At the r2SCAN+rVV10 level, isolated Ag(ads) at step B (triangular microfacet) of Al(111) shows a nearest-neighbour distance to Al at the foot of the step of 2.58 Å and an absolute Hirshfeld spin moment at the foot of the step of 0.00 Bohr magnetons.